Sn5CdTe3Se3 in No. 1; HSE06 (remark: doubtful: it includes the strain energy of another functional's geometry); energy relative to the composition-weighted average of Sn5CdSe6 and Sn5CdTe6 in their C2/m forms: 3.798 meV/atom
ScZrZn2 (110) surface in No. 225, 9.3 Å film; HSE06; near-Fermi-level density of states (DOS, window half-width ≈ 0.2 eV): 0.631 states/eV per atom
cubic TiAl3, substitutional Pd on the Ti site, 1 in 8; MACE-MPA-0 (machine-learned potential); substitutional energy: 0.51 eV
InAlPSb in Cm; LDA; calculated HOMO-LUMO gap: 0.000 eV
SrZn2InGa (100) surface in No. 107, 4.4 Å film; HSE12s; calculated E_g: 0.00 eV
PtNi2Cu3 in Cm, (010) surface, 3.9 Å film; vdW-DF-C09; calculated E_g: 0.00 eV
Nb6Mo5Pt in No. 12, neutral antisite Nb on the Mo sublattice (site 3 of 3), 24-atom cell; HSE06; near-Fermi-level density of states (DOS, window half-width ≈ 0.4 eV): 0.463 states/eV per atom
Rh3Mg2Ga in P4/mmm; MS1; near-Fermi-level density of states (DOS, window half-width ≈ 0.4 eV): 0.388 states/eV per atom